First-principles data

crystal; symmetry; system; functional; calculated VBM–CBM gap [eV]; measured
SiO2; C2/c, no. 15; -; DFT-HSE06; 7.33; SiO2 (quartz, P3121): band gap = 9.0 eV (approximate)
Al2PAs; R3m; at 3 GPa; revPBE+D3(BJ); 1.33; -